Simulation summary

The Ca_Y-N_O associate in cubic Y2O3 (Ia-3) (charge +2, spin 1, on the Y site with 6 O at a mean 2.28 Å, about C1 symmetry) was studied in DD-PBE0 on HSE06 geometries, where its total calcium spin population equals 0.02 electrons, its total nitrogen spin population equals 1.32 electrons, its total oxygen spin population equals 0.62 electrons and its total yttrium spin population equals 0.04 electrons.
The Ca_Hf-S_O associate in monoclinic HfO2 (P21/c) (charge -1, spin 1/2, on the O site with 3 Hf at a mean 2.08 Å, about C1 symmetry) was studied in DD-PBE0 on HSE06 geometries (remark: this charge is never the stable one), where its total calcium spin population equals 0.02 electrons, its total hafnium spin population equals 0.00 electrons, its total oxygen spin population equals 0.40 electrons and its total sulfur spin population equals 0.58 electrons.
Within PBEsol on HSE06 geometries, Ca on Ga's site next to In on Ga's site in wurtzite GaN (P63mc) (charge +1, spin 1, about Cs symmetry) is found to have a total calcium spin population of 0.06 electrons, a total gallium spin population of 0.00 electrons, a total indium spin population of 0.00 electrons and a total nitrogen spin population of 1.94 electrons.